[DFT-r2SCAN] LaPPd in P6₃/mmc, no. 194, Pt replacing Pd, 1 out of 8: substitution energy E_sub = -0.3 eV
[DFT-PBEsol] NiAs-type titanium(II) selenide in P6₃/mmc, no. 194, Nb replacing Ti, 1 out of 18: substitution energy E_sub = 0.9 eV
[DFT-PBEsol] stannite CZGeSe, Al replacing Cu, 1 out of 10: substitution energy E_sub = -0.1 eV
[r²SCAN+SOC] In2Ga4P3As3 in P1, Sn substituting for In (next to 2 As and 2 P), 1 in 4 (remark: doubtful: it includes the strain energy of another functional's geometry): substitution energy E_sub = 1.3 eV
[DFT-PBEsol] sapphire (aluminium oxide), Fe replacing Al, 1 out of 16 (remark: doubtful: two programs disagree under PBEsol): substitution energy E_sub = 5.3 eV
[DFT-PBEsol] AuCuO₂ in P6₃/mmc, no. 194, N replacing O, 1 out of 16 (remark: doubtful): substitution energy E_sub = 2.4 eV
[DFT-r2SCAN] BaO (baria) in P4₂/mnm, no. 136, Y replacing Ba, 1 out of 16: substitution energy E_sub = -1.6 eV
[DFT-PBEsol] ordered HfAs₀.₅P₀.₅ in R3m, no. 160, Sc replacing Hf (site 2 of 2), 1 out of 26: substitution energy E_sub = -0.3 eV
[DFT-PBEsol] Cu₅Mg in P6/mmm, no. 191, Mn replacing Mg, 1 out of 6: substitution energy E_sub = 1.6 eV
[DFT-HSE06] AgZn2AlS4 in I-42m, Ga substituting for Zn, 1 in 8 (remark: doubtful: it includes the strain energy of another functional's geometry): substitution energy E_sub = 1.8 eV
[DFT-PBEsol] ordered W₀.₅Mo₄.₅Ge₂Si in P1, no. 1, Al replacing Si (next to 10 Mo), 1 out of 4: substitution energy E_sub = 0.6 eV
[MS-B86bl] CuIn3As2Te2 in P-4m2, Hg substituting for Cu, 1 in 4 (remark: doubtful: it includes the strain energy of another functional's geometry): substitution energy E_sub = 0.1 eV
[DFT-HSE06] Ge₂HfN₈Si₃ in R3̄m, no. 166, Sn replacing Si, 1 out of 6 (remark: doubtful: it includes the strain energy of another functional's geometry): substitution energy E_sub = 3.9 eV
[MACE-MPA-0 (machine-learned potential)] Co₉NbTiW in Amm2, no. 38, Al replacing Co (next to 8 Co, 2 Nb and 2 W), 1 out of 18: substitution energy E_sub = -0.2 eV
[mBEEF] LaAg8Te6 in R-3, Au substituting for Ag (7-fold site), 1 in 16 (remark: doubtful: it includes the strain energy of another functional's geometry): substitution energy E_sub = 0.1 eV
[WC] CaCrF₅ in C2/m, no. 12, Mn replacing Cr (site 1 of 2), 1 out of 4 (remark: doubtful: it includes the strain energy of another functional's geometry): substitution energy E_sub = 0.9 eV
[DFT (LDA)] ordered GeS₀.₅Se₀.₅ in P3m1, no. 156, Sb replacing Se, 1 out of 9 (remark: doubtful: it includes the strain energy of another functional's geometry): substitution energy E_sub = 0.8 eV
[optB88-vdW] CsMgRbSn in Amm2, no. 38, As replacing Sn (site 1 of 2), 1 out of 8 (remark: doubtful: it includes the strain energy of another functional's geometry): substitution energy E_sub = -0.8 eV
[DFT-HSE06] BeCd₃S₄ in P4̄3m, no. 215, As replacing S, 1 out of 16 (remark: doubtful: it includes the strain energy of another functional's geometry): substitution energy E_sub = 2.9 eV
[WC] La3AgO6 in P2/m, Lu substituting for La (6-fold site), 1 in 12 (remark: doubtful: it includes the strain energy of another functional's geometry): substitution energy E_sub = 0.1 eV
[r²SCAN+rVV10] PtTe in R-3m, Ta substituting for Pt, 1 in 14: substitution energy E_sub = 0.3 eV
[DFT-PBEsol] F₆SnSr in R3̄, no. 148, Al replacing Sn, 1 out of 4: substitution energy E_sub = -0.5 eV
[rMS-RPBEl] PtPd3Al3Si in R3, Ga substituting for Pt, 1 in 4 (remark: doubtful: it includes the strain energy of another functional's geometry): substitution energy E_sub = 3.1 eV
[MS-B86bl] Cr₈TaZr₃ in Cm, no. 8, Y replacing Zr (next to 12 Cr, 3 Ta and 1 Zr), 1 out of 9 (remark: doubtful: it includes the strain energy of another functional's geometry): substitution energy E_sub = 1.8 eV
[DFT-r2SCAN] NbPt₂ in Immm, no. 71, Sb replacing Pt, 1 out of 18 (remark: doubtful): substitution energy E_sub = 1.4 eV
[DFT-r2SCAN] Ni3Sn in P63/mmc, Li substituting for Sn, 1 in 6: substitution energy E_sub = 1.1 eV
[DFT-r2SCAN] C₇Hf₅Ta₂ in C2/m, no. 12, N replacing C (site 4 of 4), 1 out of 21 (remark: doubtful): substitution energy E_sub = -1.8 eV
[DFT-r2SCAN] Nb3Au2 in I4/mmm, Pb substituting for Au, 1 in 10: substitution energy E_sub = 1.1 eV
[SOGGA] ordered Ge₂Sb₂S₂.₅Te₂.₅ in P1, no. 1, Se replacing S (site 4 of 5), 1 out of 10 (remark: doubtful: it includes the strain energy of another functional's geometry): substitution energy E_sub = 0.0 eV
[DFT-r2SCAN] Al₅Co₂ in P6₃/mmc, no. 194, Sn replacing Al (next to 6 Al and 6 Co), 1 out of 20: substitution energy E_sub = 2.2 eV
[MACE-MPA-0 (machine-learned potential)] Mg2YPt9 in P4/mmm, Cd substituting for Mg, 1 in 4: substitution energy E_sub = 1.7 eV
[AM05] Al₅As₄In₂P₃ in R3m, no. 160, Te replacing P (next to 4 Al), 1 out of 9 (remark: doubtful: it includes the strain energy of another functional's geometry): substitution energy E_sub = 1.2 eV